Simulation summary

## LiTcN2 [R3m]
r²SCAN results
shear modulus: 123 GPa
Young's modulus: 304 GPa

## RhFe3 [Fm-3m, no. 225]
r²SCAN results
shear modulus: 87 GPa
Young's modulus: 230 GPa

## blossite (copper pyrovanadate)
r2SCAN+U results
shear modulus: 29 GPa
Young's modulus: 78 GPa

## Fe2VGe [Fm-3m]
r²SCAN results
shear modulus: 104 GPa
Young's modulus: 262 GPa